Simulation summary

TiNbHfO6 (Imm2) / GGA-PBE / average volume per atom: 10.3 Å3/atom